DFT results

When the (10-10) surface of Mg4Pd2Ag3 (P-3m1) (11.7 Å film) is calculated with HSE06, the density of states N(E) averaged over approximately EF ± 0.2 eV is 0.330 states/eV per atom.
When the (10-10) facet of TaMo2N3 (P-31m) (4.3 Å film) is calculated with HSEsol, the density of states N(E) averaged over approximately EF ± 0.2 eV is 0.352 states/eV per atom.
When the (11-20) surface of SrAl (R-3m) (6.7 Å film) is calculated with PBEsol, the density of states N(E) averaged over approximately EF ± 0.2 eV is 0.884 states/eV per atom.
We ran PBEsol on CaGa4 (I4/mmm) and found that its density of states N(E) averaged over approximately EF ± 0.2 eV is 0.205 states/eV per atom.
We ran PBEsol on Mo3MnGa2C2 (P3m1) and found that its density of states N(E) averaged over approximately EF ± 0.2 eV is 0.491 states/eV per atom, its spin polarisation of the electronic states near the Fermi level is -34.41 %, its polycrystalline shear modulus in the Voigt-Reuss-Hill approximation is 108.6 GPa, its Hill Young's modulus EH is 276.8 GPa, its C11 is 324.2 GPa and its C12 is 108.4 GPa.
We ran r2SCAN on the (010) surface of HfPd6Zn5 (Cmmm) (6.0 Å film) and found that its density of states N(E) averaged over approximately EF ± 0.2 eV is 0.584 states/eV per atom.
When LaNiAl4Ge2 (R-3m) is calculated with LDA, the density of states N(E) averaged over approximately EF ± 0.2 eV is 0.241 states/eV per atom.
When YRh2B2C (I4/mmm) is calculated with LDA, the density of states N(E) averaged over approximately EF ± 0.2 eV is 0.349 states/eV per atom.
We ran LDA on Ti2CoCu (Fm-3m) and found that its density of states N(E) averaged over approximately EF ± 0.2 eV is 1.191 states/eV per atom and its Fermi velocity averaged over the Fermi surface is 2.496 10⁵ m/s.
We ran r2SCAN+SOC on the (100) facet of Cs2TcBr4I2 (I4/mmm) (15.5 Å film) and found that its density of states N(E) averaged over approximately EF ± 0.2 eV is 1.319 states/eV per atom.
We ran r2SCAN on the (10-10) surface of Sc2ZrAl6 (P6/mmm) (6.6 Å film) and found that its density of states N(E) averaged over approximately EF ± 0.2 eV is 0.543 states/eV per atom.
When the (100) surface of YCu4Zn2 (I4/mmm) (6.4 Å film) is calculated with vdW-DF-cx, the density of states N(E) averaged over approximately EF ± 0.2 eV is 0.426 states/eV per atom.
When a (100) film of PdAu4In (about 9 Å thick (on the ordered crystal's own axes)) is calculated with r2SCAN (remark: doubtful), the density of states N(E) averaged over approximately EF ± 0.2 eV is 0.484 states/eV per atom.
When CrRh2 (Cmcm) is calculated with HSE06, the density of states N(E) averaged over approximately EF ± 0.2 eV is 0.651 states/eV per atom.
We ran r2SCAN on the (0001) facet of Fe3In (P6_3/mmc) (8.4 Å film) and found that its density of states N(E) averaged over approximately EF ± 0.2 eV is 0.692 states/eV per atom, its spin polarisation of the electronic states near the Fermi level is -58.31 % and its largest single-site spin moment (m_max) is 2.980 μ_B.
When LaAg2Zn2 (I4/mmm) is calculated with HSE12s, the density of states N(E) averaged over approximately EF ± 0.2 eV is 0.623 states/eV per atom.